DFT results

Within GGA-PBEsol, t-HfO2 (space group P42/nmc) with uncompensated vacancies on 6.25% of the O sublattice (no external stress, supercell composition Hf32O60) (remark: not checked against measurements; the tetragonal cell is distorted, and is tetragonal only on average) is found to have a shortest edge of the pseudocubic cell of 5.046 Å, a middle edge of the pseudocubic cell of 5.047 Å and a longest edge of the pseudocubic cell of 5.142 Å.
Within GGA-PBEsol, non-polar orthorhombic (Pbcn) HfO2 with Al on 12.5% of the cation sites and compensating vacancies on 3.12% of the O sites (stress-free, one quasi-random Hf28Al4O62 cell) (remark: not checked against measurements) is found to have a shortest edge of the pseudocubic cell of 4.882 Å, a middle edge of the pseudocubic cell of 5.157 Å and a longest edge of the pseudocubic cell of 5.617 Å.
antipolar orthorhombic (Pbca) Hf0.5Zr0.5O2 doped with 9.38 cat.% Zn, charge-compensated by oxygen vacancies on 4.69% of the O sites (stress-free, Zr15Hf14Zn3O61 SQS supercell, one configuration) was studied in r2SCAN meta-GGA (remark: not checked against measurements), where its shortest edge of the pseudocubic cell equals 5.052 Å, its middle edge of the pseudocubic cell equals 5.120 Å and its longest edge of the pseudocubic cell equals 5.188 Å.
Within r2SCAN+rVV10, P42/nmc-phase ZrO2 with 12.5% La and 6.25% Ge cation substitution, compensated by vacancies on 3.12% of the O sites (stress-free, Zr26La4Ge2O62 SQS supercell, one configuration) (remark: not checked against measurements; the tetragonal cell is distorted, and is tetragonal only on average) is found to have a shortest edge of the pseudocubic cell of 5.144 Å, a middle edge of the pseudocubic cell of 5.191 Å and a longest edge of the pseudocubic cell of 5.195 Å.
Gd,Nb co-doped antipolar orthorhombic Pbca HfO2 with 12.5% Gd and 12.5% Nb on the cation sites (stress-free, Hf24Gd4Nb4O64 SQS supercell, one configuration) was studied in r2SCAN+rVV10 (remark: not checked against measurements), where its shortest edge of the pseudocubic cell equals 5.024 Å, its middle edge of the pseudocubic cell equals 5.083 Å and its longest edge of the pseudocubic cell equals 5.243 Å.
ZrO2 in the tetragonal P42/nmc structure with Zn replacing 3.12% of the cations, charge-balanced by vacancies on 1.56% of the O sites (in-plane lattice fixed to the polar phase's (111) plane at 0% biaxial strain, most stable orientation of this phase, one Zr31ZnO63 special quasirandom structure) was studied in r2SCAN+rVV10 (remark: not checked against measurements), where its shortest edge of the pseudocubic cell equals 5.084 Å, its middle edge of the pseudocubic cell equals 5.086 Å and its longest edge of the pseudocubic cell equals 5.202 Å.
Within GGA-PBEsol, monoclinic HfO2, space group P21/c, with Sc on 12.5% and Ta on 12.5% of cation sites (stress-free, Hf24Sc4Ta4O64 SQS supercell, one configuration) (remark: not checked against measurements) is found to have a shortest edge of the pseudocubic cell of 5.074 Å, a middle edge of the pseudocubic cell of 5.154 Å and a longest edge of the pseudocubic cell of 5.248 Å.
polar orthorhombic (Pca21) Hf0.5Zr0.5O2 with Ce on 6.25% of the cation sites (in-plane lattice fixed to the polar phase's (111) plane at -2% biaxial strain, most stable orientation of this phase, one Hf15Zr15Ce2O64 special quasirandom structure) was studied in DFT-LDA (remark: not checked against measurements), where its shortest edge of the pseudocubic cell equals 5.001 Å, its middle edge of the pseudocubic cell equals 5.015 Å and its longest edge of the pseudocubic cell equals 5.163 Å.
Within r2SCAN meta-GGA, ZrO2 in the polar orthorhombic Pca2_1 phase (polar-phase (001) in-plane lattice, ε∥ = -2%, this phase in its lowest-energy epitaxial orientation) (remark: not checked against measurements) is found to have a shortest edge of the pseudocubic cell of 4.970 Å, a middle edge of the pseudocubic cell of 5.180 Å and a longest edge of the pseudocubic cell of 5.304 Å.
Zr-doped antipolar orthorhombic Pbca HfO2 with 50% of the cation sites occupied by Zr (stress-free, Hf16Zr16O64 SQS supercell, one configuration) was studied in DFT-LDA, where its shortest edge of the pseudocubic cell equals 4.968 Å, its middle edge of the pseudocubic cell equals 5.016 Å and its longest edge of the pseudocubic cell equals 5.194 Å.
m-phase HfO2 (P21/c) with a titanium content of 12.5% of all cations (in-plane lattice fixed to the polar phase's (001) plane at +2% biaxial strain, most stable orientation of this phase, one Hf28Ti4O64 special quasirandom structure) was studied in r2SCAN meta-GGA (remark: not checked against measurements), where its shortest edge of the pseudocubic cell equals 5.089 Å, its middle edge of the pseudocubic cell equals 5.090 Å and its longest edge of the pseudocubic cell equals 5.343 Å.
the P21/c monoclinic phase of Hf0.5Zr0.5O2 with Co dopants at 9.38% of cation sites and charge-neutralizing O vacancies at 4.69% of sites (stress-free, Zr15Hf14Co3O61 SQS supercell, one configuration) was studied in GGA-PBEsol (remark: not checked against measurements), where its shortest edge of the pseudocubic cell equals 5.120 Å, its middle edge of the pseudocubic cell equals 5.139 Å and its longest edge of the pseudocubic cell equals 5.284 Å.
polar orthorhombic (Pca21) HfO2 with Ce on 6.25% of the cation sites (in-plane lattice fixed to the polar phase's (111) plane at +2% biaxial strain, most stable orientation of this phase, one Hf30Ce2O64 special quasirandom structure) was studied in DFT-LDA (remark: not checked against measurements), where its shortest edge of the pseudocubic cell equals 5.051 Å, its middle edge of the pseudocubic cell equals 5.061 Å and its longest edge of the pseudocubic cell equals 5.243 Å.
m-phase ZrO2 (P21/c) with a germanium content of 6.25% of all cations (in-plane lattice fixed to the polar phase's (111) plane at 0% biaxial strain, most stable orientation of this phase, one Zr30Ge2O64 special quasirandom structure) was studied in DFT-LDA (remark: not checked against measurements; the monoclinic phase is strongly distorted), where its shortest edge of the pseudocubic cell equals 5.027 Å, its middle edge of the pseudocubic cell equals 5.127 Å and its longest edge of the pseudocubic cell equals 5.330 Å.
monoclinic (P21/c) HfO2 (clamped to the polar phase's (001) plane at +1% biaxial strain, in its own lowest orientation) was studied in r2SCAN+rVV10 (remark: not checked against measurements), where its shortest edge of the pseudocubic cell equals 5.069 Å, its middle edge of the pseudocubic cell equals 5.204 Å and its longest edge of the pseudocubic cell equals 5.283 Å.
Within DFT-LDA, the P21/c monoclinic phase of Hf0.75Zr0.25O2 with Ga dopants at 6.25% of cation sites and charge-neutralizing O vacancies at 1.56% of sites (stress-free, Hf23Zr7Ga2O63 SQS supercell, one configuration) (remark: not checked against measurements) is found to have a shortest edge of the pseudocubic cell of 5.058 Å, a middle edge of the pseudocubic cell of 5.119 Å and a longest edge of the pseudocubic cell of 5.228 Å.